Calculated properties

A surface Pt atom (bonded to 9 Pt, and to Co of the adsorbate; level with the adsorbate-free surface's top heavy atom) beside the adsorbed product of the step CCTBA → CO* + C11H10Co2O5* (CCTBA dissociates at its Co-C bond) on bare Pt(111) (coverage 0.94 per nm²) was studied in PBEsol ΔSCF on r²SCAN+rVV10 geometries (remark: its lab check passed, but had no case like this; the program warned about the relaxation's electronic state; the product may have lower forms), where its binding energy of the Pt 4f7/2 photoemission line (zero at the Fermi level, calibrated using one measured line) equals 70.94 eV and its Pt 4f7/2 core-level shift with respect to the substrate line equals -0.12 eV.